{"compound": "OH-terminated amorphous HfO2 (6.7 OH nm⁻²)", "system": "reaction C3H9OSi* + H* → C3H10OSi at a full inhibitor layer of hexamethyldisilazane (bound by SiMe3(NHSiMe3) + H* → SiC3H9* + SiC3H11N; 2.5 per nm²), in-plane cell area 1.19 nm²", "method": "transition-state theory on r²SCAN+rVV10", "remark": "this method missed its lab check on layers' densities and losses; one patch of a glass that a learned potential made", "Arrhenius activation energy of the forward reaction (250 °C) [eV]": 0.71, "log10 of the prefactor of the forward reaction in s⁻¹ (250 °C)": 12.4, "log10 of the rate constant of the forward reaction in s⁻¹ (250 °C)": 5.6, "Arrhenius activation energy of desorption of the gaseous product (250 °C) [eV]": 1.41, "log10 of the prefactor of desorption of the gaseous product in s⁻¹ (250 °C)": 18.4, "log10 of the rate constant of desorption of the gaseous product in s⁻¹ (250 °C)": 4.8}
{"compound": "OH-terminated amorphous Al2O3 (7.2 OH nm⁻²)", "system": "reaction C5H10F3OSi* + H* → C5H11F3OSi at a full inhibitor layer of (dimethylamino)dimethyl(3,3,3-trifluoropropyl)silane (bound by SiMe2(C2H4CF3)(NMe2) + H* → SiC5H10F3* + C2H7N; 1.8 per nm²), in-plane cell area 1.11 nm²", "method": "transition-state theory on optB88-vdW//r²SCAN+rVV10", "remark": "r2SCAN+rVV10 missed its lab check on layers' densities and losses; one patch of a glass that a learned potential made; the slab has a lower form", "Arrhenius activation energy of the forward reaction (250 °C) [eV]": 1.21, "log10 of the rate constant of the forward reaction in s⁻¹ (250 °C)": 0.8, "Arrhenius activation energy of desorption of the gaseous product (250 °C) [eV]": 1.47, "log10 of the rate constant of desorption of the gaseous product in s⁻¹ (250 °C)": 5.5}
{"compound": "OH-terminated amorphous SiO2 (4.1 OH nm⁻²)", "system": "reaction C2H3O2* + H* → AcOH at a full inhibitor layer of acetic acid (bound by AcOH + OH* → C2H3O2* + H2O; 3.4 per nm²), in-plane cell area 1.45 nm²", "method": "transition-state theory on r²SCAN+rVV10", "remark": "this method missed its lab check on layers' densities and losses; one patch of a glass that a learned potential made; the slab has a lower form", "Arrhenius activation energy of the forward reaction (250 °C) [eV]": 1.44, "log10 of the prefactor of the forward reaction in s⁻¹ (250 °C)": 13.1, "log10 of the rate constant of the forward reaction in s⁻¹ (250 °C)": -0.8, "log10 of the reverse rate constant in s⁻¹ (250 °C)": 6.4, "Arrhenius activation energy of desorption of the gaseous product (250 °C) [eV]": 0.72, "log10 of the prefactor of desorption of the gaseous product in s⁻¹ (250 °C)": 17.1}